Simulation summary

With B3LYP-D4/C-PCM with no outer waters, we obtain for aqueous [MoO2F3(OH)]²⁻ (distorted octahedral, singlet) a minimum molybdenum-to-fluorine bond distance of 1.977 angstrom, a d<sub>max</sub>(Mo–F) of 2.075 angstrom, a shortest bond length from Mo to oxo of 1.722 Å, a longest bond length from Mo to oxo of 1.727 Å and a r(Mo-OH) of 1.963 angstrom. With B3LYP-D4/C-PCM with no outer waters, we obtain for [MoOF<sub>5</sub>(OH)]2- in aqueous media (seven-coordinate pentagonal bipyramid, singlet spin state) a minimum molybdenum-to-fluorine bond distance of 1.975 angstrom, a d<sub>max</sub>(Mo–F) of 2.025 angstrom, a Mo–O<sub>oxo</sub> distance of 1.695 angstrom and a r(Mo-OH) of 1.988 angstrom.